Calculated properties

Compound; Symmetry; Theory; Result
Nb2Fe5AlB2; P4/mbm; r²SCAN; "PDOS(E_F) of niobium 4d orbitals per eV per atom of Nb 0.23; PDOS(E_F) of iron 3d orbitals per eV per atom of Fe 0.42; PDOS(E_F) of aluminum 3p orbitals per eV per atom of Al 0.053; PDOS(E_F) of boron 2p orbitals per eV per atom of B 0.052"
MgPd8Te2; P-1; r²SCAN; "PDOS(E_F) of palladium 4d orbitals per eV per atom of Pd 0.29; PDOS(E_F) of tellurium 5s orbitals per eV per atom of Te 0.079; PDOS(E_F) of tellurium 5p orbitals per eV per atom of Te 0.43"
NiIrGa; Cm; r²SCAN; electronic density of states at the Fermi level N(E_F) 0.49 per eV per atom
MgAg6Sn; P4/mmm; r²SCAN; "ε_2 at 3 eV excluding the intraband (Drude) term 6.5; ε_2 at 5 eV excluding the intraband (Drude) term 3.7"